TPSSh gives monoclinic SrCaAl2O5 (Cm) (remark: doubtful: it includes the strain energy of another functional's geometry) an energy of mixing ΔE_mix (reference states: Ca2Al2O5 and Sr2Al2O5, both in space group Ima2) of 13.08 meV/atom.